Task: estimate the PBEsol+D3(BJ) result for a (001)-oriented surface of Ca₂NF (space group Fd-3m, No. 227) (12.3 Å film) (remark: doubtful: it includes the strain energy of another functional's geometry).
Answer: surface energy 1.11 J/m²

Q: What does EAM (force field) give for a (100)-oriented surface of WPd₃ (space group Pmmn, No. 59) (6.8 Å film)?
A: The surface energy is 1.56 J/m².

Q: What does vdW-DF-cx give for a (100)-oriented surface of Au₈Zn₂Sn (space group C2/m, No. 12) (14.1 Å film) (remark: doubtful: it includes the strain energy of another functional's geometry)?
A: The surface energy is 1.74 J/m².

Q: What does BEEF-vdW give for a (010)-oriented surface of Pd₆ZnIn₅ (space group C2/m, No. 12) (20.5 Å film) (remark: doubtful: it includes the strain energy of another functional's geometry)?
A: The surface energy is 0.69 J/m².

Q: What does HISS give for a (001)-oriented surface of NbCo (space group Pnma, No. 62) (10.0 Å film) (remark: doubtful: it includes the strain energy of another functional's geometry)?
A: The surface energy is 2.72 J/m².

Q: What does HSE06 give for a (110)-oriented surface of B2 VRu (space group Pm-3m, No. 221) (8.4 Å film) (remark: doubtful: it includes the strain energy of another functional's geometry)?
A: The surface energy is 2.39 J/m².

Task: estimate the r²SCAN+rVV10 result for a (11-20)-oriented surface of SrAuP (space group P-6m2, No. 187) (10.6 Å film) (remark: doubtful: it includes the strain energy of another functional's geometry).
Answer: surface energy 1.02 J/m²

Task: estimate the HSE06 result for a (110)-oriented surface of Ag₂Cu₇ (space group I4/mmm, No. 139) (3.9 Å film) (remark: doubtful: it includes the strain energy of another functional's geometry).
Answer: surface energy 1.21 J/m²

Q: What does HISS give for the (010) surface of CoCu3 (space group C2/m) (6.1 Å film) (remark: doubtful: it includes the strain energy of another functional's geometry)?
A: The surface energy is 1.09 J/m².

Task: estimate the PBEsol result for a (11-20)-oriented surface of Cs₄HgP₂ (space group R-3m, No. 166) (15.3 Å film).
Answer: surface energy 0.23 J/m²

Task: estimate the PBEsol result for the (100) surface of MgAg2SiTe4 (space group I-42m) (12.6 Å film).
Answer: surface energy 0.42 J/m²

Task: estimate the vdW-DF-cx result for the (10-10) surface of Au7Cu2 (space group P-62m) (20.0 Å film) (remark: doubtful: it includes the strain energy of another functional's geometry).
Answer: surface energy 1.58 J/m²